Calculated properties

Calculations on gaseous SiH3(OAc)⁻ (doublet, anion of: (acetato)silane) with ωB97X-D3(BJ) (remark: the ion is at best metastable) yield a Hirshfeld spin population on the acetato ligand of 0.95.